Computed values

* a shorted capacitor of wurtzite Al0.67Sc0.33N (0001) on Pt(111) and under W(110), 8 cation planes thick, ordered alloy with zigzag chains of the rarer cation, fcc Pt and bcc W strained to fit the film, abrupt single-domain model, polarized toward the top interface: PBEsol with a finer k-mesh on r²SCAN+rVV10 geometries (remark: the same calculation in HSE06 missed its lab check; an electrode reconstructed) electron barrier (interface that the polarization points away from) 1.50 eV, electron barrier (interface that the polarization points toward) 1.14 eV, hole barrier (interface that the polarization points away from) 1.23 eV, hole barrier (interface that the polarization points toward) 1.59 eV
* amorphous indium-gallium oxide (2:1 In:Ga), O atom (bonded to 2 In and 1 Ga; 3.02 Å from the defect) at an O vacancy (charge 0; the missing O was bonded to 2 In and 1 Ga; nearest metals In at 1.7 Å, Ga at 1.9 Å, In at 2.4 Å, In at 3.4 Å and In at 3.4 Å): DFT-r2SCAN (remark: such values missed their lab check; a learned potential made the glass; it may ionize in a larger cell) quadrupole coupling C_Q of ¹⁷O 4.43 MHz, field-gradient asymmetry η 0.31
* bare monoclinic HfO2(-111), one impact of a neutral 5 eV H atom, incident along the normal, on a line that passes 0.80 Å from O 1.2 Å below the top and 1.59 Å from Hf 1.2 Å below the top, slab at 0 K, depths below the host's highest atom, negative above it: r²SCAN molecular dynamics (remark: the total energy wasn't well conserved; one trajectory, not a mean) kinetic energy of the slab (at 0.3 fs) 0.00 eV, kinetic energy of the slab (at 2.3 fs) 0.00 eV, kinetic energy of the slab (at 4.3 fs) 0.00 eV, kinetic energy of the slab (at 6.3 fs) 0.00 eV, kinetic energy of the slab (at 8.5 fs) 0.01 eV, kinetic energy of the slab (at 11.7 fs) 0.20 eV
* rutile GeO2 (space group P42/mnm), Mo on Ge's site, charge 0, spin 1, about D2h symmetry, nucleus: O with 2 Ge at 1.87 Å and 1 Mo at 1.97 Å, 1.97 Å from the atom with the most spin, mean of 2 alike: PBEsol on HSE06 geometries isotropic ¹⁷O hyperfine coupling a 4.37 MHz, axial ¹⁷O hyperfine coupling b (A∥ = a + 2b) 1.43 MHz, quadrupole coupling eQVzz/h of ¹⁷O 4.68 MHz, net spin on the atom (in its Voronoi cell) 0.022 electrons
* gaseous (CF3CO)2O, name: trifluoroacetic anhydride: G0W0@ωB97X-D3(BJ)//ωB97X-D3(BJ) binding energy of occupied level 13 (counted from the highest, with levels of like energy grouped) 18.2 eV, binding energy of occupied level 14 (counted from the highest, with levels of like energy grouped) 19.0 eV
* SiH$_{2}$I$_{2}$ on Cl-terminated Si(111), all top-layer Si dangling bonds capped by Cl, coverage 0.87 per nm², intact: r²SCAN+rVV10 shortest nonbonded distance from adsorbate I to surface Cl 3.94 Å, largest change in I-Si bond length on adsorption 0.003 Å, largest change in Si-H bond length on adsorption 0.001 Å
* niobium disilicide (space group #180), free-standing 0.58 nm diameter [10-10] nanowire, 15 atoms per repeat, as Nb5Si10: DFT-r2SCAN share of the bulk's bonds lost in the ideal cut (bonds of up to 3.14 Å) 40 %, share of undercoordinated atoms in the ideal cut 100 %
* reaction Ir(hfac)(CO)2* → Ir(CO)2* + hfac* on Ir(211) precovered with 7.7 CO per nm², 1.82 nm² cell, hfac: hexafluoroacetylacetonate: harmonic transition-state theory on r²SCAN+rVV10//rev-vdW-DF2 (remark: the same calculation in rev-vdW-DF2 missed its lab check on clean surfaces' barriers; it may split as it lands; only an estimate, as no saddle converged; may be too fast, as any rise to the separated fragments isn't counted) log10 of the forward rate constant in s⁻¹ (200 °C) 9.2, log10 of the forward rate constant in s⁻¹ (300 °C) 10.0, log10 of the forward rate constant in s⁻¹ (400 °C) 10.5
* ordered Hf$_{0.5}$Zr$_{0.5}$O$_{2}$ (space group #65), fluorine dopant on an oxygen site (F$_{O}$), on the 4g site with 1 Hf + 2 Zr neighbours at a mean 2.10 Å: DD-RSH-CAM (remark: a lower state may be missing; this method missed its lab check) transition level below conduction band (+1/0) 0.65 eV
* wurtzite aluminum nitride, pair made of a titanium dopant on an aluminum site and a zinc dopant on an aluminum site (Ti$_{Al}$–Zn$_{Al}$), in its lowest form at each charge: DFT-HSE06 (remark: its two charges lie on unlike sites or axes; not checked against measurements) transition level above valence band (0/-1) 4.09 eV, pressure coefficient of the transition level's height above the valence band (0/-1) 15 meV/GPa, pressure coefficient of the transition level's depth below the conduction band (0/-1) 28 meV/GPa
* free-standing InSe monolayer with Ti at the Se site: r²SCAN+rVV10 + spin-orbit coupling (remark: the same atoms are lower as another defect; such values missed their lab check) transition level above valence band (0/-1) 2.03 eV, transition level below conduction band (0/-1) 0.02 eV, transition level relative to the vacuum level (0/-1) -4.21 eV
* pseudomorphic Al0.25Ga0.75N on GaN(0001), N atom (bonded to 4 Ga at 1.92 to 1.97 Å; 3.2 Å from the defect's centre; 4.2 Å into the GaN from the interface at the Ga face (0001) of GaN) at an N vacancy (charge -1; 4.2 Å into the GaN from the interface at the Ga face (0001) of GaN) in a stack: HSE06 ΔSCF (remark: atoms' shifts narrowly missed their lab check; one small model of the interface; the alloy is an ordered stand-in) core-level N 1s binding-energy shift (relative to the same atom without the defect) -0.62 eV
* zinc-blende gallium phosphide, pair made of a nitrogen dopant on a phosphorus site and an oxygen dopant on a phosphorus site (N$_{P}$–O$_{P}$), charge 0, spin 1/2, about Cs symmetry, nucleus: Ga with 4 P at 2.36 Å, 3.89 Å from the atom with the most spin, mean of 2 alike: DFT-HSE06 (remark: the isotropic part lacks core polarization) isotropic ⁶⁹Ga hyperfine coupling a 78.2 MHz, axial ⁶⁹Ga hyperfine coupling b (A∥ = a + 2b) 4.60 MHz
* diplatinum silicide (space group #139), free-standing 1.29 nm thick (001) film, 9 atomic layers, both faces Si-terminated, 300 K, current along [110]: PBEsol on rescaled r²SCAN geometries (remark: not checked against measurements) ballistic conductance per width 7.32 G₀/nm, ballistic conductance per cross-sectional area 0.441 ×10¹⁵ S/m², ratio to the bulk's ballistic conductance per area 0.814, ratio to the bulk's conductivity (at the same constant relaxation time) 0.511
* hydroxylated hexagonal La$_{2}$O$_{3}$(0001) (10.0 OH/nm²), C atom (in C4H10AlO; bonded to H, O and 2 C) of the adsorbed product of the step O-H* + AlMe2(OiPr) → O-AlMe(OiPr)* + CH4, coverage 0.83 per nm²: PBEsol ΔSCF on r²SCAN+rVV10 geometries (remark: its lab check passed, but had no case like this; one of several forms of this termination; the surface is metastable, as it has a lower form; the product may have lower forms; a little less sure, as it converged slowly) core-level C 1s binding energy (from the vacuum level of the adsorbate-free surface, calibrated to one measured line) 290.36 eV
* zinc telluride (space group #216), pair made of a nitrogen dopant on a tellurium site and a vacant tellurium site (N$_{Te}$–Va$_{Te}$), charge +1, Cs symmetry, local vibrational mode: the 3rd highest of 6 found about its light atoms, mainly a stretch of Zn-N: PBEsol at r²SCAN's lattice (remark: the structure may be metastable in r2SCAN; further local modes may be missing) harmonic wavenumber (64-site cell, one k-point) 461 cm-1
* Ni/Si-terminated NiSi(010) with one Ni atom 3.3 Å below the surface replaced by Ir, axes b < a < c: rev-vdW-DF2 (remark: this method missed its lab check on pure metals) substitution energy (Ir taken from solid Ir, Ni returned to ferromagnetic solid Ni) -0.28 eV, segregation energy (from the like site 5.0 Å deep, negative if this site is favored) -0.01 eV
* zirconium (space group #194), dissolved Pd: DFT-r2SCAN (remark: this method missed its lab check on differences between solutes) equilibrium activation energy of diffusion by vacancies, from its most stable site 3.01 eV
* disilicon dinitride oxide (space group #36), sinoite structure, axes c < b < a, in tension along [010], other stresses relaxed: DFT-PBEsol true tensile stress (at 30% tensile strain) 49.5 GPa, true tensile stress (at 32.5% tensile strain) 49.3 GPa
* bare (111)-oriented aluminum surface, ordered monolayer of the amine C18H39N (R-NH2 → RNH2*, R = octadecyl): optB88-vdW on rev-vdW-DF2 geometries (remark: not checked against measurements; a thicker slab binds a little more weakly; a small difference, which magnifies errors) reaction energy per added molecule (on going from 3.63 to 4.15 per nm², negative if favourable) -2.4 eV, reaction energy per added molecule (on going from 4.15 to 4.84 per nm², negative if favourable) -2.2 eV
* CNH* dissociation to CN* + H* on the Ti$_{5}$Si$_{3}$(0001) surface exposing both Si and Ti: rev-vdW-DF2 (remark: the program warned about an electronic state) N-H distance in the transition state (breaking bond) 1.22 Å, magnitude of the transition state's imaginary frequency (rigid slab) 796 cm-1, net Bader charge on the adsorbate in the transition state -2.24 e
* bare (100) surface of TiN, ordered monolayer of the alcohol C12H26O (R-OH → RO* + ½ H2, R = dodecyl): r²SCAN+rVV10 on rev-vdW-DF2 geometries (remark: this kind of calculation missed its lab check) packing density with the lowest energy per molecule (out of 3.2, 3.74 and 4.48) 3.20 molecules/nm²
* reaction of SiBr(OH)$_{3}$ with H$_{2}$O to form Si(OH)$_{4}$ and HBr in the gas phase: r²SCAN-D4//ωB97X-D3(BJ) reaction enthalpy at 298 K -22.0 kJ/mol
* glassy SiO$_{2}$ of low density, reaction Si-O + HCl → Si-Cl + H-O of one molecule with one Si-O bond, at one 1.62 Å bond picked for a low transition state, with the attacked Si bonded to 4 O, and the leaving O to 2 Si at an angle of 123° to the bond, at the transition state: r²SCAN+rVV10 (remark: the glass is a bond-switching model; the attacked bond doesn't fully break) imaginary wavenumber with the rest of the glass held still 321 cm-1, distance from the attacked Si to the leaving O 1.74 Å, distance from the attacked Si to the molecule's Cl 2.47 Å, distance from the molecule's Cl to the transferred H 1.65 Å, distance from the leaving O to the transferred H 1.13 Å
* rutile tin dioxide (space group #136), manganese dopant on a tin site (Mn$_{Sn}$), charge -1, spin 2, about C2h symmetry, nucleus: Sn with 6 O at 2.01 to 2.09 Å, 3.16 Å from the atom with the most spin, mean of 2 alike: PBEsol on HSE06 geometries net spin on the atom (in its Voronoi cell) 0.007 electrons
* amorphous gallium-zinc oxide (1:5 Ga:Zn), O atom (bonded to 1 Ga and 3 Zn; 2.75 Å from the defect) at an O vacancy holding one H (charge +1; as H on metal; the missing O was bonded to 2 Ga and 1 Zn; nearest metals Ga at 1.7 Å, Zn at 2.0 Å, Ga at 2.9 Å, Zn at 3.1 Å and Ga at 3.4 Å): LAK on r²SCAN geometries (remark: such values missed their lab check; a learned potential made the glass; the sign means little, as η is near 1) quadrupole coupling C_Q of ¹⁷O -2.02 MHz
* amorphous Ga-Zn oxide (Ga:Zn = 5:1), Ga atom (bonded to 4 O; 2.29 Å from the defect) at interstitial H (charge -1; as H on metal; nearest metals Ga at 1.6 Å, Ga at 2.3 Å, Ga at 2.6 Å, Ga at 3.0 Å and Ga at 3.2 Å): HSE06 on r²SCAN geometries (remark: such values missed their lab check; a learned potential made the glass; usually not the lowest form at this charge) quadrupole coupling C_Q of ⁷¹Ga -13.2 MHz
* amorphous Ga-Zn oxide (Ga:Zn = 2:1), O atom (neighbours Ga at 1.82 Å (which has 4 O), Ga at 1.82 Å (4 O), Zn at 2.39 Å (5 O); 2.96 Å from the defect) at interstitial H (charge -1; as H on metal; nearest metals Ga at 1.5 Å, Ga at 2.5 Å, Ga at 2.8 Å, Ga at 3.0 Å and Ga at 3.1 Å): LAK ΔSCF on r²SCAN geometries (remark: not checked against measurements; a learned potential made the glass; usually not the lowest form at this charge; without the cell's charged background, about 0.2 eV higher per unit of positive charge) core-level O 1s binding-energy shift (relative to its element's mean in the defect-free film) -0.60 eV
* third reaction intermediate for water-induced rupture of the Si-O bond in a SiF$_{3}$-OSi(OH)$_{3}$ cluster representing SiO$_{2}$, in aqueous solution, 2 further explicit waters, in pure water, associative path; at this point: adduct: B3LYP-D4/C-PCM Si-O distance (bond to the leaving group) 1.872 Å
* copper (space group #225), ordered alloy with Os on 1 of 16 Cu sites, neutral Cu15Os cell of symmetry Im-3m, in tension along [110], other stresses relaxed: DFT-r2SCAN (remark: run without spin, though a magnetic state lies lower at the highest stress) strain energy (at 10% tensile strain) 26.4 meV/atom
* H at an interstitial site in amorphous In-Si-Zn oxide (In:Si:Zn = 3:1:2 at. ratio), 145-atom sample no. 5: r²SCAN + transition-state theory (remark: a learned potential made the glass; the activation energy is too high, to judge by measurements on In-Ga-Zn oxides) activation energy of the defect's diffusivity (charge +1, 100 to 400 °C) 1.15 eV, log10 of the diffusivity's Arrhenius prefactor in cm²/s (charge +1, 100 to 400 °C) -1.4
* KNbO$_{3}$ in its perovskite form, (111) film at +2% biaxial strain, space group Cm, pseudocubic axes a ≤ b ≤ c: DFT (LDA) (remark: not checked against measurements) lattice constant a 4.000 Å, lattice constant b 4.000 Å, lattice constant c 4.000 Å, volume per formula unit 63.95 Å³, mean bond angle at the anions that join octahedra 171.9 degrees, largest deviation of a cell angle from 90° 1.3 degrees